Within DFT (r2SCAN), the BiRu2La5 (112) surface [#140] (remark: perhaps lowered by a distortion) is found to have a surface energy γ of 0.65 J/m².
the Cr3Ti2HfGe3 (102) surface [#38] was studied in DFT (PBEsol), where its surface energy γ equals 2.11 J/m².